Crystal & System & Functional & Remark & Result \\
\hline
clean (110)-oriented GaAs surface & surface Ga atom (bonded to 3 As, and to Cl of the adsorbate; 0.3 Å below the adsorbate-free surface's top heavy atom) beside the adsorbed product of the step HfCl4 → HfCl3* + Cl*, coverage 0.74 per nm² & PBEsol ΔSCF on r2SCAN+rVV10 geometries & its lab check passed, but had no case like this; the product may have lower forms & core-level Ga 2p3/2 binding-energy shift (relative to the substrate's own line) 0.12 eV \\
clean Rh(111) surface & Ga atom (in C2H5Ga; bonded to C, and to 3 Rh of the surface) of reacted GaEt3 (split into C2H5Ga (on Rh) and 2 × C2H5 (on Rh)), coverage 1.01 per nm² & PBEsol ΔSCF on r2SCAN+rVV10 geometries & not checked against measurements; other products may be lower & core-level Ga 2p3/2 binding-energy shift (relative to Ga bonded to 3 C in gaseous GaEt3, after adding the adsorbate-free surface's work function) -1.32 eV \\
bare amorphous InGaZnO4 & Ga atom (in C4H10Ga; bonded to 2 C, and to 2 O of the surface) of reacted GaEt3 (split into C4H10Ga (on O) and C2H5 (on Ga)), coverage 0.86 per nm² & PBEsol ΔSCF on r2SCAN+rVV10 geometries & not checked against measurements; one small patch, and a learned potential made the glass; other products may be lower & core-level Ga 2p3/2 binding-energy shift (relative to Ga bonded to 3 C in gaseous GaEt3) -0.63 eV \\
pristine (010) facet of β-phase Ga2O3 & surface Ga atom (bonded to 4 O; 0.7 Å below the adsorbate-free surface's top heavy atom) beside reacted EtSH (split into C2H5S (on Ga) and H (on O)), coverage 0.73 per nm² & r2SCAN ΔSCF on r2SCAN+rVV10 geometries & its lab check passed, but had no case like this; the surface is metastable, as it has a lower form; other products may be lower & core-level Ga 2p3/2 binding-energy shift (relative to the substrate's own line) 0.99 eV; initial-state part of the Ga 2p3/2 shift (relative to the substrate's own line) 0.99 eV; final-state (screening) part of the Ga 2p3/2 shift (relative to the substrate's own line) 0.00 eV \\
Mo(110)-(2×1)-O (θ = 1/2, 3-fold hollow sites) & Ga atom (bonded to 3 C, and to O of the surface) of intact adsorbed GaEt3, coverage 0.89 per nm² & RPBE ΔSCF on r2SCAN+rVV10 geometries & not checked against measurements; at best metastable, as a reacted form is lower & core-level Ga 2p3/2 binding-energy shift (relative to Ga bonded to 3 C in gaseous GaEt3, after adding the adsorbate-free surface's work function) -1.91 eV \\
amorphous SiO2 with 4.1 OH per nm² & Ga atom (in CH3Ga; bonded to C, and to 2 O of the surface) of the adsorbed product of the step O-H* + O-GaMe2* → (O)2GaMe* + CH4 (earlier: GaMe3 binds at O-H and loses Me as CH4), coverage 0.69 per nm² & HSE06 ΔSCF on r2SCAN+rVV10 geometries & not checked against measurements; one small patch, and a learned potential made the glass; the surface is metastable, as it has a lower form; the product may have lower forms & core-level Ga 2p3/2 binding-energy shift (relative to Ga bonded to 3 C in gaseous GaMe3) 1.19 eV \\
GaN(10-10) with one OH on each surface Ga atom and one H on each surface N atom & surface Ga atom (bonded to 4 N; 2.6 Å below the surface's top heavy atom; one of 6 alike) & HSE06 ΔSCF on r2SCAN+rVV10 geometries & its lab check passed, but had no case like this & core-level Ga 2p3/2 binding-energy shift (relative to the substrate's own line) 0.23 eV \\